PBEsol+DMFT predicts that rhombohedral Sr-Rh-Zn compound Sr2Rh3Zn (R-3m) (constrained to the La2Rh3Zn lattice) has a maximum long-time d-shell magnetic moment in the paramagnetic phase of 0.091 μ_B, a largest instantaneous d-shell moment m_inst of 1.048 μ_B and a QP mass enhancement of 1.224. PBEsol+DMFT gives IrRhIn2 (P4/mmm) a maximum long-time d-shell magnetic moment in the paramagnetic phase of 0.091 μ_B, a largest instantaneous d-shell moment m_inst of 1.124 μ_B and a QP mass enhancement of 1.081. PBEsol+DMFT predicts that NbIr2 (I41/amd) has a maximum long-time d-shell magnetic moment in the paramagnetic phase of 0.143 μ_B, a largest instantaneous d-shell moment m_inst of 1.754 μ_B and a QP mass enhancement of 1.058. PBEsol+DMFT gives τ-MnAl (P4/mmm) (+1% uniaxial strain along [100]) a maximum long-time d-shell magnetic moment in the paramagnetic phase of 2.517 μ_B and a largest instantaneous d-shell moment m_inst of 2.936 μ_B. PBEsol+DMFT predicts that tetragonal Hf2Ni2AlSb (hafnium nickel aluminum antimonide) (I-42d) has a maximum long-time d-shell magnetic moment in the paramagnetic phase of 0.001 μ_B and a largest instantaneous d-shell moment m_inst of 1.008 μ_B. PBEsol+DMFT gives trigonal ZrMoSe3Te (P3m1) ((0001) biaxial strain, ε = -1%) a maximum long-time d-shell magnetic moment in the paramagnetic phase of 0.000 μ_B, a largest instantaneous d-shell moment m_inst of 1.785 μ_B and a QP mass enhancement of 1.001. PBEsol+DMFT gives hexagonal CoNiP a maximum long-time d-shell magnetic moment in the paramagnetic phase of 0.206 μ_B, a largest instantaneous d-shell moment m_inst of 1.389 μ_B and a QP mass enhancement of 1.412. PBEsol+DMFT gives YMoO4 (C2/c) a maximum long-time d-shell magnetic moment in the paramagnetic phase of 0.861 μ_B, a largest instantaneous d-shell moment m_inst of 1.638 μ_B and a QP mass enhancement of 3.229. PBEsol+DMFT gives beta-MoSi2 (P6222) (-2.4% biaxial strain in the (10-10) plane) a maximum long-time d-shell magnetic moment in the paramagnetic phase of 0.068 μ_B and a largest instantaneous d-shell moment m_inst of 1.666 μ_B. PBEsol+DMFT gives L12 PtPd3 a maximum long-time d-shell magnetic moment in the paramagnetic phase of 0.095 μ_B, a largest instantaneous d-shell moment m_inst of 0.747 μ_B and a QP mass enhancement of 1.125. PBEsol+DMFT gives monoclinic ordered Hf0.5Ti0.5O3 (Pm) a maximum long-time d-shell magnetic moment in the paramagnetic phase of 0.000 μ_B and a largest instantaneous d-shell moment m_inst of 1.159 μ_B. PBEsol+DMFT gives monoclinic FeNi2S4 (iron nickel sulfide) (C2/m) (constrained to the FeNi2Se4 lattice) a maximum long-time d-shell magnetic moment in the paramagnetic phase of 2.804 μ_B and a largest instantaneous d-shell moment m_inst of 3.010 μ_B. PBEsol+DMFT predicts that hexagonal FeGe (P6/mmm) (-2.4% uniaxial strain along [1-100]) has a maximum long-time d-shell magnetic moment in the paramagnetic phase of 1.411 μ_B and a largest instantaneous d-shell moment m_inst of 2.094 μ_B. PBEsol+DMFT gives orthorhombic Hf3NbC2N2 (Cmmm) a maximum long-time d-shell magnetic moment in the paramagnetic phase of 0.115 μ_B, a largest instantaneous d-shell moment m_inst of 1.640 μ_B and a QP mass enhancement of 1.059. PBEsol+DMFT predicts that Mg2AuNi (P4/mmm) has a maximum long-time d-shell magnetic moment in the paramagnetic phase of 0.099 μ_B, a largest instantaneous d-shell moment m_inst of 0.874 μ_B and a QP mass enhancement of 1.234. PBEsol+DMFT predicts that rhombohedral VPbO2 (vanadium lead oxide) (R-3m) (uniaxial strain ∥ [1-100]: +1%) has a maximum long-time d-shell magnetic moment in the paramagnetic phase of 1.948 μ_B and a largest instantaneous d-shell moment m_inst of 2.163 μ_B. PBEsol+DMFT gives hexagonal niobium monoselenide (P63/mmc) a maximum long-time d-shell magnetic moment in the paramagnetic phase of 0.163 μ_B, a largest instantaneous d-shell moment m_inst of 1.729 μ_B and a QP mass enhancement of 1.153. PBEsol+DMFT predicts that rhombohedral PdPtF6 (palladium platinum fluoride) (R-3) has a maximum long-time d-shell magnetic moment in the paramagnetic phase of 1.765 μ_B and a largest instantaneous d-shell moment m_inst of 1.834 μ_B. PBEsol+DMFT predicts that tetragonal Nb-Pd compound Nb2Pd (I4/mcm) has a maximum long-time d-shell magnetic moment in the paramagnetic phase of 0.177 μ_B, a largest instantaneous d-shell moment m_inst of 1.775 μ_B and a QP mass enhancement of 1.144. PBEsol+DMFT gives rhombohedral NiPtH6 (nickel platinum hydride) (R-3) a maximum long-time d-shell magnetic moment in the paramagnetic phase of 0.075 μ_B, a largest instantaneous d-shell moment m_inst of 0.950 μ_B and a QP mass enhancement of 1.168. PBEsol+DMFT predicts that cubic Nb-Ni-Co compound NbNiCo4 (F-43m) has a maximum long-time d-shell magnetic moment in the paramagnetic phase of 0.507 μ_B, a largest instantaneous d-shell moment m_inst of 1.757 μ_B and a QP mass enhancement of 1.898. PBEsol+DMFT gives tetragonal SrRu2GeP (I4mm) a maximum long-time d-shell magnetic moment in the paramagnetic phase of 0.083 μ_B, a largest instantaneous d-shell moment m_inst of 1.427 μ_B and a QP mass enhancement of 1.109. PBEsol+DMFT gives orthorhombic Nb-Ir compound NbIr5 (Cmmm) a maximum long-time d-shell magnetic moment in the paramagnetic phase of 0.057 μ_B, a largest instantaneous d-shell moment m_inst of 1.686 μ_B and a QP mass enhancement of 1.005. PBEsol+DMFT gives TiZrC (R-3m) a maximum long-time d-shell magnetic moment in the paramagnetic phase of 0.105 μ_B and a largest instantaneous d-shell moment m_inst of 1.557 μ_B.